Calculations on Pt₃Se₄ (R3̄m, rhombohedral) with vdW-DF-cx yield a net moment of 0.00 μB/atom.

Calculations on a (110)-oriented YRb₃O₃ surface (C2/m, monoclinic) with r2SCAN yield a surface energy of 0.34 J/m2.

With the study of a defect (r2SCAN, against HSE06's band edges, with one trapped carrier's self-interaction removed), we obtain for Mg on Al's site in KAlO2 (Pbca) a defect's formation energy in mid-gap, under the growth that favours it of 0.23 eV.

Calculations on TaGe₂ (tantalum digermanide) (P6₂22, hexagonal) (compare: mixture) with LDA against the same mixture relaxed again yield an energy in LDA above the mixture of its competing phases of -89 meV per atom.

Calculations on Rb2MgH4 (Pnma) with HSE06 yield a calculated band gap of 4.97 eV.

With DD-RSH-CAM with spin-orbit coupling, we obtain for Ag₂SiSe₃ (P2₁/c, monoclinic) a calculated band gap of 2.15 eV.

Calculations on HfSnTe4 (Cmc21) with r2SCAN+rVV10 yield a volume of 31.8 Å³/atom.

Calculations on Ti₃Ca₄O₁₀ (Pbca, orthorhombic) with r2SCAN yield a volume of 11.7 Å³/atom.